compound, space group, system, functional, result
ordered In₀.₅Al₀.₅P₀.₅Sb₀.₅, Pmm2, -, r2SCAN, maximum distance from In to its first-shell neighbors 2.769 Å
In₄Sn, C2/m, "(001) biaxial strain, ε = -0.75%", PBE, maximum distance from In to its first-shell neighbors 3.627 Å; strain perpendicular to the (001) plane 0.405 %
InCrO₃, Pna2₁, "(100) biaxial strain, ε = +1.6%", PBE, maximum distance from In to its first-shell neighbors 2.456 Å; strain perpendicular to the (100) plane -1.213 %
ordered In₀.₇₅Ga₀.₂₅P, Cm, -0.5% axial strain in the [001] direction, r2SCAN, maximum distance from In to its first-shell neighbors 2.572 Å; mean strain normal to the load axis 0.132 %
orthorhombic indium monosulfide, -, "(001) biaxial strain, ε = -2.25%", PBEsol, maximum distance from In to its first-shell neighbors 2.736 Å; strain perpendicular to the (001) plane 1.371 %
InBi (indium bismuthide), Immm, -, PBEsol, maximum distance from In to its first-shell neighbors 3.294 Å
In₂GeSiO₇, Cm, -2% axial strain in the [100] direction, PBEsol, maximum distance from In to its first-shell neighbors 2.266 Å; mean strain normal to the load axis 0.670 %
PdAu₂In₃, Cmmm, -, r2SCAN, maximum distance from In to its first-shell neighbors 3.261 Å